Computed values

* SnPtSe3S, sheet: MACE-MPA-0 (machine-learned potential) ΔE_mix vs. isostructural 2D SnPtSe₄ and 2D SnPtS₄ -6.012 meV per atom